PET-OMat-S (machine-learned potential) run on IrSi2 in Fm-3m, neutral Ir interstitial, 48-atom cell, Si-rich finished: energy of formation = 1.71 eV
DFT-PBE run on Sc3InN4 in Pm-3m, #221, Va(In) (q = 0) defect, 32-atom host supercell, chemical potentials taken from the elemental phases (remark: doubtful: it includes the strain energy of another functional's geometry) finished: energy of formation = 3.42 eV
DFT-PBE run on Ti2SiGe (010) in C2/m, #12, 3.6 Å thin film finished: N(E) within ~0.2 eV of EF = 1.134 states/eV per atom
DFT-PBEsol run on MgZrSb2 in R-3m, Sn substituting for Sb, 1 in 14 finished: substitutional energy = 0.86 eV
DFT-PBEsol run on B1 TaC, H(i) (q = 0) defect, 32-atom supercell finished: N(E) within ~0.4 eV of EF = 0.289 states/eV per atom
DFT-r2SCAN run on ThIrGa in P31m, #157, Ag(Ir) defect (next to 3 Ga and 6 Th), sublattice concentration 1/9 finished: lattice constant a = 7.251 Å, lattice parameter c = 4.108 Å, mean distance between the dopant and its 9 nearest neighbours = 3.012 Å, ΔV_atom/V_atom = 1.171 %
DFT-PBE run on Ga2AlNP2 (100) in Imm2, #44, 3.6 Å thin film finished: valence band maximum below the vacuum level = 5.19 eV
rev-vdW-DF2 run on WAsBr in Pm, #6, freestanding sheet, 1 monolayer (remark: doubtful) finished: N(E) within ~0.2 eV of EF = 0.310 states/eV per atom
r²SCAN+D3(BJ) run on W2S3Te in Pmn21, #31, freestanding sheet, 1 monolayer finished: theoretical band gap = 1.69 eV
PBE+D3 run on MgZnO2 (110) in P4/mmm, #123, 8.5 Å thin film (remark: doubtful: it includes the strain energy of another functional's geometry) finished: specific surface energy = 1.26 J m⁻²
DFT-PBE run on PtNi3 (001) in C2/c, #15, 3.7 Å thin film finished: specific surface energy = 2.05 J m⁻²
DFT-PBEsol run on InAl2Sb3 (100) in Imm2, #44, 6.7 Å thin film finished: specific surface energy = 0.59 J m⁻²
PET-OMat-S (machine-learned potential) run on β-SnTe, Al(Sn) defect, sublattice concentration 1/16 finished: substitutional energy = 0.41 eV
PBE0 run on KRbAu2 in Fm-3m, #225, Va(Au) (q = 0) defect, 32-atom supercell (remark: doubtful: the step to a band edge, which was taken from another method's bands, may not hold here) finished: theoretical maximum gap around the Fermi energy = 0.298 eV, theoretical HOMO-LUMO gap = 0.131 eV
r²SCAN+SOC run on WMoTe4 in Pmn21, #31, freestanding sheet, 4 ML finished: N(E) within ~0.2 eV of EF = 0.202 states/eV per atom
DFT-HSE06 run on Ga8TeSe3S4, freestanding sheet (remark: doubtful: it includes the strain energy of another functional's geometry) finished: enthalpy of mixing from the two-dimensional end members Ga2SeS and Ga2TeS of the same structure type = 3.057 meV atom⁻¹
MACE-MPA-0 (machine-learned potential) run on Au9Cd3SnPb2 in R3, #146 (remark: doubtful: the cell and its end members may not have kept one structure) finished: E_mix (ref. Au3CdPb and Au3CdSn, both P3m1) = -1.642 meV atom⁻¹
DFT-PBE run on CaIn2Si2 in P2, #3 finished: N(E) within ~0.4 eV of EF = 0.206 states/eV per atom
DFT-PBE run on EuY2Se4 in I-42d, #122, Va(Se) (q = 0) defect, 28-atom supercell finished: total spin moment per cell = 28 μB, largest single-site spin moment (m_max) = 6.772 μB
HSE06+D3(BJ) run on InS in P-6m2, #187, freestanding sheet, 1 monolayer finished: valence band maximum below the vacuum level = 6.95 eV
DFT-r2SCAN run on CaN2 in I4/mmm, C substituting for N, 1 in 16 finished: N(E) within ~0.4 eV of EF = 0.435 states/eV per atom
DFT-PBE run on Ge3Si3N8 in R-3m, #166, Va(Ge) (q = 0) defect (6-fold site), 28-atom supercell finished: largest single-site spin moment (m_max) = 0.211 μB
MACE-MPA-0 (machine-learned potential) run on SnGeO4 (010) in P21/c, #14, 9.9 Å thin film finished: specific surface energy = 1.06 J m⁻²
DFT-PBE run on CsKCl2 in P4/mmm, #123 finished: ρ = 2.586 g/cm^3, mean nearest-neighbor separation = 3.389 Å, average distance between K and its 6 nearest neighbours = 3.391 Å, average distance between Cs and its 6 nearest neighbours = 3.391 Å